Simulation summary

## pristine Ta(110), ordered monolayer of the sulfonic acid C18H38O3S (R-SO3H → RSO3* + ½ H2, R = octadecyl), molecules packed at 3.72 per nm², 2 to a cell
BEEF-vdW on rev-vdW-DF2 geometries results
remark: not checked against measurements
average reaction energy per adsorbate (uncoated surface and gas as reference, negative = favourable): -3.48 eV
surface work function prior to functionalisation: 5.00 eV

## pristine Al(111), ordered monolayer of the carboxylic acid C12H24O2 (R-COOH → RCOO* + ½ H2, R = undecyl), molecules packed at 3.63 per nm², 1 to a cell
rev-vdW-DF2 results
remark: not checked against measurements; a thicker slab binds a little more weakly
average reaction energy per adsorbate (uncoated surface and gas as reference, negative = favourable): -2.60 eV
energy change per unit area on reaction of the gas with the uncoated surface (negative if energy is released): -9.5 eV/nm²